Simulation summary

MoTe2 (molybdenum(IV) telluride), atomically thin sheet, under an in-plane biaxial strain of +3% by revPBE (remark: doubtful) → DOS within ~0.2 eV of EF 0.231 states/eV per atom
HfRh3 (space group Pm-3m, No. 221), under 20 GPa pressure by PBE → DOS within ~0.2 eV of EF 0.763 states/eV per atom, ⟨vF⟩ 4.847 10⁵ m/s
Heusler YAu2In (space group Fm-3m) by LDA → DOS within ~0.2 eV of EF 0.388 states/eV per atom, ⟨vF⟩ 8.567 10⁵ m/s
δ-tungsten mononitride (space group P-6m2, No. 187), under biaxial strain of +1% in the (0001) plane by r2SCAN (remark: doubtful: the k-mesh, or the interpolation on it, may be too coarse) → DOS within ~0.2 eV of EF 0.492 states/eV per atom
Co3Fe (space group Pm-3m, No. 221) by LDA → DOS within ~0.2 eV of EF 1.303 states/eV per atom, ⟨vF⟩ 2.822 10⁵ m/s, spin polarization around the Fermi energy -45.43 %, highest spin magnetic moment among all atomic sites 2.501 μ_B
Ti3Co3GeSi2 (space group P-62m, No. 189) by SCAN → DOS within ~0.2 eV of EF 0.565 states/eV per atom, spin polarization around the Fermi energy 10.60 %, highest spin magnetic moment among all atomic sites 0.468 μ_B
Os2CdZn4Ga (space group R-3m, No. 166) by PBEsol → DOS within ~0.2 eV of EF 0.396 states/eV per atom
Ga2NP (space group P3m1, No. 156), -1.2% [0001] uniaxial strain by r2SCAN+SOC → DOS within ~0.2 eV of EF 0.058 states/eV per atom
TiWS3Se (space group P3m1), -0.75% biaxial strain in the (0001) plane by LDA → DOS within ~0.2 eV of EF 0.270 states/eV per atom
TaWS4 (space group P-6m2), +1% biaxial strain in the (0001) plane, other dimensions held by PBE+D3(BJ) → DOS within ~0.2 eV of EF 0.390 states/eV per atom
tetragonal rutile vanadium(IV) oxide by PBEsol → DOS within ~0.2 eV of EF 0.503 states/eV per atom, spin polarization around the Fermi energy 83.25 %, highest spin magnetic moment among all atomic sites 0.801 μ_B
TaSi4C5 (space group P3m1, No. 156) by r2SCAN → DOS within ~0.2 eV of EF 0.256 states/eV per atom
Li3Ag (space group Fm-3m, No. 225) by r2SCAN → DOS within ~0.2 eV of EF 0.342 states/eV per atom, ⟨vF⟩ 8.283 10⁵ m/s
Sr2TiNbO6 (space group P4/mmm, No. 123), under +1.5% shear between [110] and [001] by PBEsol → DOS within ~0.2 eV of EF 0.208 states/eV per atom, energy difference ΔE with respect to the unstrained lattice 0.757 meV atom⁻¹, shearing stress (τ) 1.303 GPa
Mn3NiP (space group P4/mmm, No. 123) by PBE (remark: not the ground state) → DOS within ~0.2 eV of EF 0.870 states/eV per atom, spin polarization around the Fermi energy -35.33 %, highest spin magnetic moment among all atomic sites 3.664 μ_B
MoReS2Se2 (space group P-6m2, No. 187), (0001) biaxial strain, ε∥ = +1.5%, ε⊥ = 0 by rev-vdW-DF2 → DOS within ~0.2 eV of EF 0.493 states/eV per atom, energy difference ΔE with respect to the unstrained lattice 4.733 meV atom⁻¹, average in-plane stress (tensile positive) 2.572 GPa
CoSnH3 (space group Cmcm), +1.5% uniaxial strain along [001] by PBE+D3(BJ) → DOS within ~0.2 eV of EF 0.396 states/eV per atom, energy difference ΔE with respect to the unstrained lattice 0.524 meV atom⁻¹, axial stress under uniaxial loading (tensile positive) 1.294 GPa
1T-tantalum(IV) selenide by LDA → DOS within ~0.2 eV of EF 0.515 states/eV per atom, ⟨vF⟩ 5.340 10⁵ m/s
delta-Ni2Al3 (space group P-3m1) by PBEsol → DOS within ~0.2 eV of EF 0.263 states/eV per atom
CrMoN2 (space group P-3m1, No. 164), (0001) biaxial strain, ε∥ = +2.4%, ε⊥ = 0 by r2SCAN (remark: doubtful) → DOS within ~0.2 eV of EF 0.718 states/eV per atom, ⟨vF⟩ 4.060 10⁵ m/s
Pb2TiTaO6 (space group Pmm2, No. 25), under 1.5 GPa pressure by PBEsol → DOS within ~0.2 eV of EF 0.305 states/eV per atom, spin polarization around the Fermi energy 23.68 %, highest spin magnetic moment among all atomic sites 0.476 μ_B
TaMoSe4 (space group P2/m, No. 10), under 1.5 GPa pressure by vdW-DF-cx → DOS within ~0.2 eV of EF 0.532 states/eV per atom
HgPSe2 (space group R-3m), at 1.5 GPa by r2SCAN → DOS within ~0.2 eV of EF 0.450 states/eV per atom, ⟨vF⟩ 7.250 10⁵ m/s
Ca2PbSn5 (space group Pmmm, No. 47), under +3% shear between [100] and [001] by PBEsol → DOS within ~0.2 eV of EF 0.369 states/eV per atom, shearing stress (τ) 0.961 GPa